Computed values

Formula  Symmetry  Theory  Result
RuTlO3  #148  r2SCAN meta-GGA  volume 17 Å3/atom
FeBaN2  #64  HSE06 hybrid DFT  calculated direct band gap 1.75 eV